Within HSE06 (partly with r2SCAN force constants) + T-matrix, Zn on Si's site in 4H-SiC (P63mc) (4H polytype, hexagonal (h) Si site, charge -1, 1 unpaired electron) (remark: not checked against measurements; the defect's scattering is probably a little low; a charged defect's resonance can depend on the cell's size; leaves out scattering by the defect's spin or reorientation; rough, as its electronic state depends on the k-points) is found to have a lowest-lying phonon scattering resonance frequency, phase-shift derived, sharp or broad of 4.8 THz.